{"compound": "iron cobalt phosphide FeCoP4", "space_group": "P2/m, monoclinic", "system": "neutral missing P atom (v_{P}) (next to 1 Co, 2 Fe and 1 P), 24-atom simulation cell", "method": "PBEsol+DMFT", "largest lasting moment of a d shell in the paramagnet [μB]": 0.337, "largest instantaneous moment of a d shell [μB]": 1.599}
{"compound": "Ni2GeO4", "space_group": "Fd-3m", "system": "Se substituting for Ni, 25% Se", "method": "PBEsol+DMFT", "largest lasting moment of a d shell in the paramagnet [μB]": 1.846, "largest instantaneous moment of a d shell [μB]": 1.889}
{"compound": "intermetallic Ta2MnAu9", "space_group": "P4/mmm, tetragonal", "method": "PBEsol+DMFT", "largest lasting moment of a d shell in the paramagnet [μB]": 3.836, "largest instantaneous moment of a d shell [μB]": 3.890}
{"compound": "V12GeAs3", "space_group": "Fm-3, cubic", "method": "PBEsol+DMFT", "largest lasting moment of a d shell in the paramagnet [μB]": 0.183, "largest instantaneous moment of a d shell [μB]": 1.863, "mass enhancement of the quasiparticles": 1.274}